{"formula": "orthorhombic ordered AlP₀.₇₅As₀.₂₅", "sg": "Amm2, #38", "xc": "PBE+SOC", "remark": "doubtful: it includes the strain energy of another functional's geometry", "formation energy from the elements [eV/atom]": -0.6}
{"formula": "orthorhombic HfGeSiN₄", "sg": "I2₁2₁2₁, #24", "xc": "PBEsol", "remark": "doubtful", "formation energy from the elements [eV/atom]": -1.0}